Simulation summary

Q: What does self-consistent phonons (a learned potential corrected by r²SCAN, on DFT's structure as the potential relaxed it when warm) give for ZnAl2GeN4 [Pmn21] (temperature: 600)?
A: The lowest static phonon frequency in the supercell at 600 K (SCPH, r2SCAN-corrected potential) is 114 cm-1, the SCPH static frequency of the lowest cell-doubling phonon at 600 K with an r2SCAN-corrected MLIP is 114 cm-1, the static-limit frequency of the softest q = 0 optical phonon at 600 K from SCPH with a machine-learned force field corrected to r²SCAN is 140 cm-1, the anharmonicity score σ^A at 600 K from SCPH using an r2SCAN-corrected MLIP is 0.223, the SCPH atomic volume at 600 K using an r2SCAN-corrected potential is 11.01 Å³/atom and the vibrational contribution to the free energy at 600 K by SCPH with an interatomic potential corrected to the r2SCAN level is 7.1 meV/atom.